According to DFT-r2SCAN, an extra O atom in amorphous MoN (mean over cells, without zero-point energy) (remark: not checked against measurements; a most stable site has a host atom moved to another place, and a lower one may have been missed; an unconverged hop may be higher; leaves out a cell with no converged saddle; for H in metallic glasses such barriers are mostly above the measured ones; a learned potential made the glass) has an activation energy for diffusion of 2.55 eV. At the DFT-r2SCAN level, an added fluorine atom in amorphous Ti35Si22N43 (mean of the supercells, without zero-point correction) (remark: not checked against measurements; the glass itself settled at a site, which makes this unsure; for H in metallic glasses such barriers are mostly above the measured ones; a learned potential made the glass) shows an activation energy for diffusion of 2.54 eV. According to RPBE on rescaled r2SCAN geometries, an extra N atom in amorphous TaN (in one cell, at the highest saddle of the easiest endless path, with nearby atoms Ta 1.96, Ta 2.29, Ta 2.36 Å away, without zero-point energy) (remark: not checked against measurements; the glass itself settled at a site, which makes this unsure; a most stable site has a host atom moved to another place, and a lower one may have been missed; exchange with the host's own atoms wasn't searched, and may be easier; for H in metallic glasses such barriers are mostly above the measured ones; a learned potential made the glass) has an activation energy for diffusion of 2.47 eV. According to DFT-r2SCAN, an added fluorine atom in amorphous WSi2 (mean of the supercells, without zero-point correction) (remark: not checked against measurements; a cell of the glass isn't fully settled; a most stable site has a host atom moved to another place, and a lower one may have been missed; an unconverged hop may be higher; for H in metallic glasses such barriers are mostly above the measured ones; a learned potential made the glass) has an activation energy for diffusion of 2.30 eV. At the DFT-r2SCAN level, an added carbon atom in amorphous TaN (in one cell, at the highest saddle of the easiest endless path, with nearby atoms N 1.87, Ta 2.04, Ta 2.05, Ta 2.20 Å away, without zero-point energy) (remark: not checked against measurements; a most stable site has a host atom moved to another place, and a lower one may have been missed; for H in metallic glasses such barriers are mostly above the measured ones; a learned potential made the glass) shows an activation energy for diffusion of 3.87 eV. According to DFT-r2SCAN, an added fluorine atom in amorphous Ti42Si8N50 (in one cell, at the highest saddle of the easiest endless path, with nearby atoms Si 1.71, Ti 2.23, Ti 2.40, Ti 2.42 Å away, without zero-point energy) (remark: not checked against measurements; a most stable site has a host atom moved to another place, and a lower one may have been missed; for H in metallic glasses such barriers are mostly above the measured ones; a learned potential made the glass) has an activation energy for diffusion of 2.93 eV. According to PBEsol on rescaled r2SCAN geometries, an added oxygen atom in amorphous Ta50Si20N30 (in one simulation cell, at the highest saddle point of the most favorable long-range diffusion path, 1.96, 1.96 and 1.97 Å from neighboring Ta atoms, excluding zero-point energy) (remark: not checked against measurements; the glass itself settled at a site, which makes this unsure; for H in metallic glasses such barriers are mostly above the measured ones; a learned potential made the glass) has an activation energy for diffusion of 2.45 eV.